formula; space group; case; method; remark; result
Ir-Sn-Pb compound Ir2SnPb; Amm2, #38; -; BEEF-vdW; -; "density of states within about 0.4 eV of the Fermi energy 0.515 states/eV per atom; mixing energy relative to IrSn and IrPb in the P63/mmc structure 6.304 meV/atom"
copper iridium aluminum oxide Cu7IrAl8O16; C2/m, #12; middle impurity pair; Hartree-Fock; doubtful: the cells may be in different spin or electronic states, so their differences needn't come from the stated change; "theoretical largest energy gap near the Fermi level 6.752 eV; theoretical highest occupied to lowest unoccupied eigenvalue gap 6.752 eV"
In6N2P3Sb; Pm, #6; point defect Si_P (site 2 of 3), on 1 of 6 sublattice sites; HSE06; -; density of states within about 0.4 eV of the Fermi energy 0.129 states/eV per atom
rubidium potassium technetium oxide Rb2KTcO4; I-4, #82; (100)-oriented surface, slab thickness = 15.8 Å; HSE06; -; conduction band minimum below the vacuum level 2.06 eV